Calculated properties

HSE run on GeRu2Ta (#139), (100)-oriented surface, 10.3 Å film (remark: doubtful: it includes the strain energy of another functional's geometry) finished: surface energy = 2.62 J m⁻²
r²SCAN run on CaNb2O6 (#12) finished: me* = 1.22 m₀